We ran AM05 on hexagonal LiSrSb [P63/mmc] and found that its theoretical band gap is 0.79 eV.
When trigonal Au2PdInSb [P3m1] is calculated with HSE06, the theoretical band gap is 0.00 eV.
We ran HISS on monoclinic Li2CdSnTeSe3 [Cm] and found that its theoretical band gap is 2.26 eV.
When dolomite-type BaB2SnO6 (-0.5% (0001) biaxial strain) is calculated with PBEsol+D3(BJ), the theoretical band gap is 3.85 eV.